Crystal	Symmetry	Case	Functional	Remark	Result
hydrogenated amorphous silicon carbide (SiC:H) with 42% H (modelled as Si40C44H60)	-	one H2 molecule, at one cell's lowest site, centred 2.37 Å from the nearest atom of the undisturbed glass, closest contact H to H 2.11 Å	r2SCAN+rVV10	not checked against measurements; the glass is a bond-switching model	dissolution energy (referenced to the free gas, negative if favorable) -0.08 eV; change in zero-point energy on dissolution 0.08 eV
an extra Ir atom in amorphous HfO2	-	charge +1, Fermi level at mid-gap, mean over cells' lowest sites	r2SCAN+rVV10 on r2SCAN geometries	not checked against measurements; a learned potential made the glass; the glass settled further in some cells	solution energy referenced to bulk Ir 2.60 eV; solution energy relative to an isolated Ir atom -4.98 eV
orthorhombic TiSi (titanium monosilicide)	Pnma	C trapped at a vacancy of Ti, C adjacent to 2 Si and 3 Ti, E_f(vacancy) included, reference states: C(diamond) for the solute, pure Ti for the removed atom	PBEsol on rescaled r2SCAN geometries	not checked against measurements	energy of solution ΔE_sol (ZPE not included) 4.56 eV
cubic Cu (copper)	Fm3̄m	Cl interstitial (Clᵢ), lowest-energy site, Cl coordinated by 6 Cu, relative to gas-phase Cl₂	PBEsol on rescaled r2SCAN geometries	not checked against measurements; the small cell strains the interstitial, raising its energy	energy of solution ΔE_sol (ZPE not included) 4.08 eV; ZPE-corrected solution energy (ZPE from r2SCAN) 4.11 eV
a-InGaZnO₄	-	one He atom, site of lowest insertion energy in one supercell, nearest atom of the unperturbed glass 1.87 Å from its center, tightest contact He–O 2.38 Å	r2SCAN+rVV10	not checked against measurements; a learned potential made the glass; bonds of the glass change	dissolution energy (referenced to the free gas, negative if favorable) 0.41 eV; change in zero-point energy on dissolution 0.05 eV
Mo2N	I41/amd	interstitial Al	optB86b-vdW on r2SCAN geometries	not checked against measurements; the host's order may not be its lowest; the perfect host can distort, which makes this less sure; a lower, rearranged form of the interstitial may be missing; a lower, disordered structure isn't counted; it pushes an atom of N off its site	solution energy of Al relative to bulk Al 4.79 eV
extra Al atom in porous organosilicate glass (SiCOH) with two methyl groups to three Si	-	in the 0 charge state, mean over the most stable site of each cell	HSE06 on r2SCAN geometries	not checked against measurements; the glass is a bond-switching model	solution energy relative to an isolated Al atom -1.18 eV
Ta2N	P-31m	Ag on N's site, the lowest of the inequivalent sites	optB86b-vdW on r2SCAN geometries	not checked against measurements	solution energy of Ag relative to bulk Ag and N₂ 9.51 eV
hexagonal TaSi₂ (tantalum disilicide)	P6₂22	Na dopant on a Si site (Na_{Si}), element-rich limits at μ_i = μ_i(pure element) or where a vacancy formation energy reaches zero, other compounds neglected	optB86b-vdW on r2SCAN geometries	not checked against measurements	E_sol(Na), Ta-rich, μ_Na = E_bulk(Na) 2.28 eV; E_sol(Na), Si-rich, μ_Na = E_bulk(Na) 2.96 eV
added In atom in a-Ta₃₆Si₁₄N₅₀	-	starting positions at the largest voids, after relaxation, mean over sites	r²SCAN	not checked against measurements; a learned potential made the glass; the glass settled further at some sites	solution energy referenced to bulk In 1.59 eV
Co interstitial in amorphous SiOCN with an H content of 11%	-	in the 0 charge state, mean over the most stable site of each cell	r²SCAN	not checked against measurements; the glass is a bond-switching model	solution energy referenced to bulk Co 1.90 eV; solution energy relative to an isolated Co atom -2.72 eV
cubic OsAl	Pm3̄m	B trapped at a vacancy of Os, B next to 7 Os and 1 Al, one Al atom moved from its own site to a site of Os, including the vacancy's formation, B taken from α-rhombohedral B, removed Os referred to the pure element	RPBE on rescaled r2SCAN geometries	not checked against measurements	energy of solution ΔE_sol (ZPE not included) 1.76 eV
amorphous SiO₂ (densified) containing one interstitial Zn atom	-	in the 0 charge state, mean over the most stable site of each cell	r2SCAN+rVV10 on r2SCAN geometries	not checked against measurements; the glass is a bond-switching model	solution energy referenced to bulk Zn 1.47 eV; solution energy relative to an isolated Zn atom -0.22 eV
extra Bi atom in fluorosilicate glass (SiOF) with 7% F	-	charge +2, Fermi level at the gap centre, ⟨lowest-energy site⟩ averaged over the simulation cells	DD-PBE0 on r2SCAN geometries	not checked against measurements; the glass is a bond-switching model	solution energy relative to an isolated Bi atom 1.28 eV
cubic TaC (tantalum(IV) carbide)	Fm3̄m	Mo dopant on a Ta site (Mo_{Ta})	optB86b-vdW on r2SCAN geometries	not checked against measurements	solution energy of Mo relative to bulk Mo and bulk Ta 1.52 eV
amorphous Si₄₄N₆₂H₂₆ (a model of SiN:H at 20 at.% H concentration)	-	one Ne atom, site of lowest insertion energy in one supercell, nearest atom of the unperturbed glass 2.94 Å from its center, tightest contact Ne–H 2.94 Å	r2SCAN on r2SCAN+rVV10 geometries	not checked against measurements; the glass is a bond-switching model	dissolution energy (referenced to the free gas, negative if favorable) -0.05 eV